formula	space group	functional	remark	alloy formation enthalpy from the R3m parent compounds PbSnSSe and PbSnSTe [meV/atom]
Pb4Sn4S4Te3Se	R3m	DFT-PBEsol	-	6.875
Pb3Sn3S3TeSe2	Cm	PBE+SOC	doubtful: it includes the strain energy of another functional's geometry	6.256